Computed values

amorphous InGaZnO4 of low density (5.24 g/cm³), O atom (bonded to 2 In and 1 Ga at 1.85 to 2.14 Å), defect-free, quenched sample 4 by DFT-r2SCAN (remark: such values missed their lab check; a learned potential made the glass; the sign means little, as η is near 1) → oxygen-17 quadrupolar coupling C_Q -3.32 MHz, EFG asymmetry parameter η 0.91